First-principles data

Q: What does PBEsol give for Ti4Ru5Ge (P4/mmm)?
A: The bulk modulus K is 237 GPa.

Q: What does r2SCAN give for substitutional silver on the germanium site in phenacite-type Ge3N4 (8.33% Ag substitution)?
A: The unit-cell parameter a is 8.079 Å, the c-axis length is 3.076 Å, the average distance from the dopant site to its 4 nearest neighbors is 2.130 Å and the change in average atomic volume is 1.103 %.

Task: estimate the PBEsol result for the (100) surface of Ca2CuO3 (Immm) (9.7 Å film).
Answer: surface energy γ 1.48 J/m²

Q: What does PBEsol give for Ga3Al3Co5 (Imm2)?
A: The volume per atom is 12.1 Å3/atom.